Calculations on LiC (Immm) with GLLB-SC yield a directional harmonic mean hole mass ⟨1/mh*⟩⁻¹ of 2.573 m_e. Calculations on GeSi2O6 (C222) with mBJ (remark: doubtful) yield a directional harmonic mean hole mass ⟨1/mh*⟩⁻¹ of 4.195 m_e. With DFT-HSE06, we obtain for ScGaO3 (Pnma) a calculated minimum direct band gap of 5.735 eV. Calculations on Ir3Pt (Pm-3m) (in the Ni3Pt lattice) with MACE-MPA-0 (machine-learned potential) yield a bulk modulus B of 902 GPa. With rSCAN, we obtain for PbZnTe2 (P-4m2) an electron effective mass of 0.24 m_e. Calculations on ZrNb3C4 (R-3m) with DFT-PBE yield a heat of formation of -0.71 eV per atom. Calculations on Pb2TiTaO6 (P4/mmm) (+1% uniaxial strain parallel to [100]) with DFT-PBEsol yield an atomic volume of 12.8 Å³/atom. Calculations on Ru3Ir2Co (C2/m) with DFT (LDA) yield a net spin moment of 0.00 μB/atom.